- Cl adatom layer on RhAl(110) terminated by both Al and Rh atoms, 1.01 nm² cell: r2SCAN+rVV10//rev-vdW-DF2 (remark: not checked against measurements) mean formation energy per adsorbate (8.9 per nm², against Cl2(g)) -1.99 eV, mean formation energy per adsorbate (11.9 per nm², against Cl2(g)) -1.54 eV
- solid Ga2I6, molecular crystal, space group P21/c, 2 formula units per primitive cell: PBE0-D4//rev-vdW-DF2 (remark: the same calculation in rev-vdW-DF2 missed its lab check on differences between like compounds; melting and decomposition are ignored) log10 of the vapor pressure in Pa (25 °C) -6.6, log10 of the vapor pressure in Pa (100 °C) -2.4, log10 of the vapor pressure in Pa (150 °C) -0.5, log10 of the vapor pressure in Pa (200 °C) 1.0, sublimation temperature at a vapor pressure of 1 Torr 517 K
- atomic O adsorbed on Ru(0001) precovered with 1.3 dmbd per nm², 1.59 nm² cell, dmbd: 2,3-dimethylbutadiene: r2SCAN+rVV10//rev-vdW-DF2 (remark: the same calculation in rev-vdW-DF2 missed its lab check on clean surfaces) formation energy (against H2O(g) and H2(g)) -0.77 eV
- a-In–Ga–Zn–O with cation ratio In:Ga:Zn = 4:2:3, O atom (bonded to 2 Ga and 1 Zn; 3.20 Å from the defect) at interstitial H (charge +1; as a hydroxyl; nearest metals Zn at 2.4 Å, In at 2.5 Å, Zn at 2.6 Å, In at 2.7 Å and Ga at 3.0 Å): HSE06 on r2SCAN geometries (remark: such values missed their lab check; a learned potential made the glass) quadrupole coupling C_Q of ¹⁷O 6.05 MHz